crystal  space group  case  theory  result
Co2WSi3  P-4m2  -  SOGGA  bulk modulus B 223 GPa
Ba2PrRuO6  P4/mmm  +3% [100] uniaxial strain  MACE-MPA-0 (machine-learned potential)  cell volume per atom 16.6 Å3/atom
HfCoSi  Pnma  +2.4% biaxial strain in the (001) plane  revTPSS  near-Fermi-level density of states (DOS, window half-width ≈ 0.4 eV) 0.685 states/eV per atom
MnSnGe  I4mm  spins 90° spiral  PBEsol  near-Fermi-level density of states (DOS, window half-width ≈ 0.4 eV) 0.767 states/eV per atom; largest atomic spin magnetic moment 2.395 μ_B